Crystal  Space group  System  Method  Remark  a_iso(⁹¹Zr) [MHz]
baddeleyite (zirconium dioxide)  -  Zr interstitial (Zr_i), charge +3, spin 1/2, about C1 symmetry, nucleus: Zr with 7 O at 2.03 to 2.38 Å and 1 Zr at 2.57 Å, part of the defect and with the most spin  PBEsol on HSE06 geometries  hardly checked against measurements for such a metal; much of the isotropic part may be the PAW potential's error; the isotropic part is numerically unsure by about 3 MHz; the orbital term is left out, and may be large; the isotropic part lacks core polarization  28.2
ordered Hf0.5Zr0.5O2  Pc  interstitial H complexed with a substitutional F impurity at the O site (H_i–F_O), polar orthorhombic phase, Hf and Zr in alternate (001) planes, charge -1, spin 1/2, on the O site with 1 Hf and 2 Zr at a mean 2.11 Å, about C1 symmetry, nucleus: Zr with 6 O at 2.12 to 2.48 Å, 1 F at 2.15 Å and 1 H at 2.16 Å, with the most spin  r2SCAN on HSE06 geometries  hardly checked against measurements for such a metal; this charge is never the stable one; much of the isotropic part may be the PAW potential's error; the isotropic part is numerically unsure by about 3 MHz; the orbital term is left out, and may be large; the isotropic part lacks core polarization; in a test radical the isotropic part was over 25% off the all-electron value  19.1